{"formula": "B2CSiZn", "sg": "Pmn2_1", "xc": "AM05", "DOS near EF (about ±0.4 eV) [states/eV per atom]": 0.126}
{"formula": "In2NP", "sg": "R3m", "case": "C substituting for N, 1 in 7", "xc": "PET-MAD-S 1.6 (machine-learned potential)", "substitution energy E_sub [eV]": 1.95}
{"formula": "alpha-Br3Ti", "case": "two-dimensional crystal, 1 layer", "xc": "PBE+D3(BJ)", "cleavage energy Ecl [J/m²]": 0.26}
{"formula": "tungsten molybdenum selenide (WMoSe4)", "sg": "C2/m", "case": "two-dimensional crystal, 1 layer", "xc": "PBE+D3(BJ)", "IP [eV]": 5.17}
{"formula": "TaNbAsP", "sg": "Imm2", "xc": "PET-OMAD-S (machine-learned potential)", "volume per atom [Å³ per atom]": 16.3}
{"formula": "Cu", "case": "film with its surfaces parallel to the (111) planes, about 10 Å thick, with Sb for the outermost Cu", "xc": "GGA-PBEsol", "work function [eV]": 3.59}
{"formula": "CdSeTeZn", "sg": "R3m", "case": "(11-20) slab, 6.6 Å film", "xc": "r²SCAN", "electron affinity (EA) [eV]": 3.80}
{"formula": "monoclinic HfO2", "sg": "P21/c", "case": "(001) surface, 10.5 Å film", "xc": "HSE06@PBE", "IP [eV]": 8.43}